First-principles data

Within LAK on r2SCAN geometries, an O atom (bonded to 1 In and 3 Zn at 1.90 to 2.20 Å) in amorphous InGaZnO4 of low density (5.53 g/cm³) (defect-free, quenched sample 5) (remark: such values missed their lab check; a learned potential made the glass) is found to have an oxygen-17 quadrupolar coupling C_Q of 2.60 MHz.